[r²SCAN] monoclinic Zr8C3N4 [C2/m], W at infinite dilution: enthalpy of solution of W = 2.31 eV, enthalpy of solution of W at saturation = 2.31 eV, volume change per W solute atom = -6.0 Å³
[r²SCAN] K3BiO3 [I-43m]: calculated energy gap = 3.36 eV
[HSE06] rhombohedral Zn8Sc15SbO32 [R-3m]: calculated energy gap = 2.57 eV
[r²SCAN] tetragonal CuZn2AlSe4 [I-4], neutral vacant selenium site (Va_Se): ΔM_tot per vacancy = 0.00 μB
[r²SCAN] (116)-oriented tetragonal Sc3TaRu4 surface [I4/mmm]: surface energy σ = 2.46 J m⁻²
[r²SCAN] Co2VGa [Fm-3m]: magnetic moment per atom = 0.50 Bohr magnetons per atom [measured: saturation moment per atom 0.49 μB]
[r²SCAN] rhombohedral RbPd2Te3 [R-3m]: mass per unit volume = 5.93 g/cm3, decomposition energy (negative if stable) = -2 meV atom⁻¹, cohesive energy (E_coh) = 3.26 eV atom⁻¹
[rev-vdW-DF2] orthorhombic InAsTe3 [Cmc21]: mass per unit volume = 6.29 g/cm3, decomposition energy (negative if stable) = 13 meV atom⁻¹
[r²SCAN] trigonal CaTi2N3 [P-3m1]: average volume per atom = 10.8 Å^3/atom
[r²SCAN] (11-20)-oriented rhombohedral MgZnSeS surface [R3m]: surface energy σ = 0.55 J m⁻²
[the study of a defect in DD-RSH-CAM (with r2SCAN+rVV10's lattice and size correction)] β-PbO, silver at the lead position (Ag_Pb): E_C − E_D (DD-RSH-CAM) = 2.57 eV, defect acceptor level above the VBM (DD-RSH-CAM) = 0.90 eV, deepest defect level from the nearest band edge (DD-RSH-CAM) = 0.90 eV
[G0W0 with spin-orbit coupling] tetragonal CaZnSe2 [P-4m2]: calculated energy gap = 3.05 eV
[r²SCAN] monoclinic Ti6CN5 [C2/m]: mass per unit volume = 5.33 g/cm3, decomposition energy (negative if stable) = -6 meV atom⁻¹, cohesive energy (E_coh) = 6.78 eV atom⁻¹, density of states at the Fermi level = 0.34 per eV per atom
[r²SCAN] orthorhombic K3AsSe4 [Pnma]: B_0 = 16 GPa
[r²SCAN] Co4Zn [I4/m]: modulus of rigidity (G) = 79 GPa, Young modulus = 207 GPa
[r²SCAN] orthorhombic La3GaO6 [Cmc21]: mass per unit volume = 6.13 g/cm3, decomposition energy (negative if stable) = -7 meV atom⁻¹, cohesive energy (E_coh) = 6.50 eV atom⁻¹